Simulation summary

1. α-cristobalite SiO2(101) surface with 4.9 single silanol groups per nm², band of the Si-O stretch of OH bonded to Si (mixed with the bend of OH bonded to Si; motion of the slab's own bonds; the lower in wavenumber of 2 such; 2 modes per cell) at the reacting site before the step O-SiMe3* + ZrCp(NMe2)3 → O-Zr(C5H5)(NMe2)2* + SiMe3(NMe2) (earlier: SiMe3(NMe2) binds at O-H and loses NMe2 as HNMe2), lateral cell size 1.6 nm²: GGA-PBEsol (remark: not checked against measurements; rough, from few k-points) infrared intensity (per cell, summed over both in-plane directions) 300 km/mol
2. In-Ga-Zn oxide (amorphous, 3:2:1 metal atomic ratio), O atom (bonded to 2 Ga and 1 Zn; 2.29 Å from the defect) at interstitial H (charge -1; as H on metal; nearest metals Ga at 1.6 Å, Zn at 1.8 Å, Ga at 2.9 Å, Ga at 3.2 Å and In at 3.4 Å): LAK on r2SCAN geometries (remark: such values missed their lab check; a learned potential made the glass; usually not the lowest form at this charge) quadrupole coupling C_Q of ¹⁷O 4.69 MHz
3. HfO2(001) (monoclinic, clean surface), ordered monolayer of the carboxylic acid C12H25NO2 (R-COOH → RCOO* + H*, R = 11-aminoundecyl, H* on a surface anion): optB88-vdW on rev-vdW-DF2 geometries (remark: this kind of calculation missed its lab check; at one density or more, includes a rearrangement of the surface) packing density with the lowest energy per molecule (out of 2.53 and 3.79) 2.53 molecules/nm²
4. TiO2:Ta,Li (rutile, 3 Ta_Ti + 1 Li_Ti in 16 f.u.), most stable configuration found, fully relaxed cell, monoclinic Cm, parent rutile axes with a ≤ b, monodomain, constant strain, T = 0 K: GGA-PBEsol (remark: the same calculation in r2SCAN+rVV10 missed its lab check; the rutile cell can't hold a distortion that may lower it; functionals disagree on how polar it is; the cell is polar, so this may be a frozen ferroelectric's response; undoped rutile TiO2 comes out much too soft) mean static permittivity 221, static permittivity along a 229, static permittivity along b 229, static permittivity along c 206